r2SCAN predicts that CuPt2S4 (space group P2/m) has a Frohlich coupling (hole) of 0.068 and a Frohlich coupling (electron) of 0.038.